clean (001) surface of C54-TiSi2, reaction Ru(EtCp)(dmpd) → C14H19Ru* + H* (by C-H scission; Ru(EtCp)(dmpd) = (2,4-dimethylpentadienyl)(ethylcyclopentadienyl)ruthenium), slab cell with a surface area of 1.57 nm² by rev-vdW-DF2//r2SCAN+rVV10 (remark: not checked against measurements; other bonds change too; the slab has a lower form) => ΔE, separated reactants → adsorbed products, annealed surface -3.43 eV
fluorine-terminated TiN(111) with fluorine on every site that the next nitrogen layer would occupy, reaction F* + Hf(NEtMe)4 → NEtMe* + HfF(NEtMe)3 (Hf(NEtMe)4 = tetrakis(ethylmethylamido)hafnium), slab cell with a surface area of 0.93 nm² by optB88-vdW//r2SCAN+rVV10 (remark: not checked against measurements) => energy change of reaction from isolated reactants to adsorbed products -0.63 eV, reaction energy including product desorption, relative to the separated reactants 0.49 eV, energy required to desorb the gaseous product 1.12 eV
aminated (001) facet of monoclinic HfO2 with bridge sites occupied by NH2 at 3.8 groups/nm² and OH at 3.8 groups/nm², reaction N-H* + MoO2Cl2 → N-MoO2Cl* + HCl, slab cell with a surface area of 1.06 nm² by rev-vdW-DF2//r2SCAN+rVV10 (remark: not checked against measurements; the slab has a lower form) => energy change of reaction from isolated reactants to adsorbed products -0.86 eV, reaction energy including product desorption, relative to the separated reactants -0.32 eV, energy required to desorb the gaseous product 0.54 eV
H/Si0.5Ge0.5(100)-(2×1) (two H per dimer, one on each atom), reaction Ge-H* + B2H6 → Ge-B2H5* + H2, slab cell with a surface area of 1.22 nm² by HSE06-D3(BJ)//r2SCAN+rVV10 (remark: not checked against measurements; one random arrangement of the alloy; other bonds change too) => energy change of reaction from isolated reactants to adsorbed products -0.10 eV, reaction energy including product desorption, relative to the separated reactants -0.04 eV, energy required to desorb the gaseous product 0.07 eV
H-terminated Ge(100)-(2×1), one H per surface dimer atom, reaction Ge-H* + MoCl5 → Ge-Cl* + MoHCl4, slab cell with a surface area of 1.28 nm² by HSE06-D3(BJ)//r2SCAN+rVV10 with a ωB97M-V cluster correction (remark: not checked against measurements) => reaction energy including product desorption, relative to the separated reactants -0.32 eV
clean Mo(110), reaction MoO2Cl2 → MoO2Cl2* (between the inhibitors) at a full inhibitor layer of CF3C2H4SH (bound by CF3C2H4SH → C3H4SF3* + ½ H2; 5.9 per nm²), less one molecule per cell,, slab cell with a surface area of 1.54 nm² by rev-vdW-DF2//r2SCAN+rVV10 (remark: not checked against measurements; the reference layer relaxed to a lower form) => energy change of reaction from isolated reactants to adsorbed products -2.51 eV
bare cubic TaN(100), distorted, reaction HfCp2Cl2 → C10H9Cl2Hf* + H* (by C-H scission, with the H going to the surface's N; HfCp2Cl2 = dichlorobis(cyclopentadienyl)hafnium), 1.54 nm² cell by rev-vdW-DF2//r2SCAN+rVV10 (remark: not checked against measurements; a structure isn't fully relaxed; its electronic state is in doubt; the ideal slab's distortion is peculiar to this cell) => ΔE, separated reactants → adsorbed products, annealed surface -1.92 eV
native cobalt oxide, modelled as wurtzite CoO(0001) with 5.7 bridging OH/nm², reaction [C2H5O]* + Hf(NMe2)4 → NMe2* + [C2H5O]Hf(NMe2)3 (Hf(NMe2)4 = tetrakis(dimethylamido)hafnium) at a full inhibitor layer of ethanol (bound by EtOH + OH* → C2H5O* + H2O; 5.7 per nm²), slab cell with a surface area of 1.40 nm² by r2SCAN+rVV10 (remark: not checked against measurements; other bonds change too) => energy change of reaction from isolated reactants to adsorbed products -0.18 eV, reaction energy including product desorption, relative to the separated reactants 0.42 eV
amorphous TiO2 with 4.1 OH per nm², carrying the product of O-H* + Ru(EtCp)(NC4H4) → O-Ru(EtCp)* + pyrrole, reaction Ru(EtCp)* + H2 → RuH(EtCp)* + H* (with that H on an atom that held the fragment), 1.46 nm² cell by rev-vdW-DF2//r2SCAN+rVV10 (remark: not checked against measurements; one patch of a glass that a learned potential made; the path runs on past a lower product) => energy change of reaction from isolated reactants to adsorbed products 0.80 eV
Mo native oxide, modeled as a-MoO3 with 4.1 OH/nm², reaction O-H* + Ru(cymene)(chd) → O-Ru(chd)(cymene·H)* (Ru(cymene)(chd) = (1,3-cyclohexadiene)(p-cymene)ruthenium), slab cell with a surface area of 1.46 nm² by optB88-vdW//r2SCAN+rVV10 (remark: not checked against measurements; a structure isn't fully relaxed; one patch of a glass that a learned potential made) => ΔE, separated reactants → adsorbed products, annealed surface -1.19 eV
clean Cu(111), reaction [C2H2N3]* + Ru(tmm)(CO)3 → [C2H2N3]Ru(tmm)(CO)2* + CO (Ru(tmm)(CO)3 = tricarbonyl(trimethylenemethane)ruthenium) at a full inhibitor layer of 1,2,4-triazole (bound by triazole → C2H2N3* + ½ H2; 5.4 per nm²), slab cell with a surface area of 1.48 nm² by optB88-vdW//r2SCAN+rVV10 (remark: not checked against measurements) => energy change of reaction from isolated reactants to adsorbed products -0.05 eV, reaction energy including product desorption, relative to the separated reactants 0.26 eV
amorphous Al2O3 with 7.2 F per nm², reaction [C6H6N]H* + Ru(EtCp)2 → [C6H6N]Ru(EtCp)* + EtCpH (Ru(EtCp)2 = bis(ethylcyclopentadienyl)ruthenium) at a full inhibitor layer of aniline (bound by aniline → aniline*; 0.9 per nm²), 1.11 nm² cell by optB88-vdW//r2SCAN+rVV10 (remark: not checked against measurements; one patch of a glass that a learned potential made; the slab has a lower form) => energy change of reaction from isolated reactants to adsorbed products 0.23 eV
1 ML H(fcc)/Ru(0001), reaction Ru(tmm)(CO)3 → Ru(CO)3* + tmm* (Ru(tmm)(CO)3 = tricarbonyl(trimethylenemethane)ruthenium), slab cell with a surface area of 1.01 nm² by optB88-vdW//r2SCAN+rVV10 (remark: not checked against measurements) => energy change of reaction from isolated reactants to adsorbed products 0.56 eV
GaN(0001) surface terminated by OH on three quarters of the top Ga and by H2O on the remaining quarter, reaction O-H* + Ru(EtCp)2 → O-Ru(EtCp)* + EtCpH (Ru(EtCp)2 = bis(ethylcyclopentadienyl)ruthenium), slab cell with a surface area of 1.05 nm² by r2SCAN+rVV10 (remark: not checked against measurements; the polar slab has an unscreened field; the slab has a lower form) => energy change of reaction from isolated reactants to adsorbed products 0.76 eV, reaction energy including product desorption, relative to the separated reactants 0.72 eV
hydroxylated (0001) face of hexagonal La2O3 at an areal OH density of 10.0 nm⁻², reaction O-H* + HfCl4 → O-HfCl3* + HCl at a full inhibitor layer of aniline (bound by aniline + OH* → C6H6N* + H2O; 3.3 per nm²), slab cell with a surface area of 1.20 nm² by optB88-vdW//r2SCAN+rVV10 (remark: not checked against measurements; the slab has a lower form; the surface has many forms, and lower ones may exist) => reaction energy including product desorption, relative to the separated reactants 0.72 eV
amorphous InGaZnO4 with 6.9 OH per nm², reaction MoF6 → MoF5* + F* (with one of the surface's O pulled off it and onto the Mo), 1.16 nm² cell by rev-vdW-DF2//r2SCAN+rVV10 (remark: not checked against measurements; one patch of a glass that a learned potential made; other bonds change too; the slab has a lower form) => energy change of reaction from isolated reactants to adsorbed products -1.87 eV
clean W(110), reaction HfCl4 → HfCl3* + Cl* at a full inhibitor layer of (3-aminopropyl)triethoxysilane (bound by APTES → SiC7H18NO2* + C2H5O*; 1.3 per nm²), slab cell with a surface area of 1.48 nm² by optB88-vdW//r2SCAN+rVV10 (remark: not checked against measurements; the inhibitors move aside, over an unknown barrier; the reference layer relaxed to a lower form) => energy change of reaction from isolated reactants to adsorbed products -1.23 eV
Co(0001), with a full layer of H in fcc hollows, reaction Ru(EtCp)2 → C14H17Ru* + H* (by C-H scission; Ru(EtCp)2 = bis(ethylcyclopentadienyl)ruthenium), 0.84 nm² cell by rev-vdW-DF2//r2SCAN+rVV10 (remark: not checked against measurements) => energy change of reaction from isolated reactants to adsorbed products 1.09 eV
disordered RuO2 layer on Ru(0001), with 3.8 OH per nm² (a model of ruthenium's native oxide), reaction Ru(EtCp)2 → C14H17Ru* + H* (by C-H scission; Ru(EtCp)2 = bis(ethylcyclopentadienyl)ruthenium) at a full inhibitor layer of butylphosphonic acid (bound by BuPO3H2 + OH* → PC4H10O3* + H2O; 3.8 per nm²), less one molecule per cell,, 1.57 nm² cell by rev-vdW-DF2//r2SCAN+rVV10 (remark: not checked against measurements; its electronic state is in doubt; one patch of a glass that a learned potential made; the reference layer relaxed to a lower form) => energy change of reaction from isolated reactants to adsorbed products 1.31 eV
H-passivated Si(110) with a single H bonded to every outermost Si atom, reaction Si-H* + Hf(NEtMe)4 → Si-Hf(NEtMe)3* + HNEtMe (Hf(NEtMe)4 = tetrakis(ethylmethylamido)hafnium), slab cell with a surface area of 1.25 nm² by ωB97M-V//r2SCAN+rVV10 (remark: not checked against measurements; crowded by its periodic images) => reaction energy including product desorption, relative to the separated reactants -0.18 eV
amorphous SiO2 with 4.1 OH per 100 Å² of surface, reaction [C2H3O2]* + RuCpEt(CO)2 → [C2H3O2]Ru(C5H5)Et(CO)* + CO (RuCpEt(CO)2 = dicarbonyl(cyclopentadienyl)(ethyl)ruthenium) at a full inhibitor layer of acetic acid (bound by AcOH + OH* → C2H3O2* + H2O; 3.4 per nm²), less one molecule per cell,, slab cell with a surface area of 1.45 nm² by r2SCAN+rVV10 (remark: not checked against measurements; one patch of a glass that a learned potential made; the slab has a lower form) => energy change of reaction from isolated reactants to adsorbed products 1.17 eV, reaction energy including product desorption, relative to the separated reactants 1.37 eV
hydroxylated wurtzite ZnO(0001), with 5.6 bridging OH per nm², reaction O-H* + HfCl4 → O-HfCl3* + HCl at a full inhibitor layer of butanethiol (bound by BuSH + OH* → C4H9S* + H2O; 5.5 per nm²), less one molecule per cell,, 1.44 nm² cell by ωB97M-V//r2SCAN+rVV10 (remark: not checked against measurements; other bonds change too; the polar slab has an unscreened field) => reaction energy including product desorption, relative to the separated reactants -0.14 eV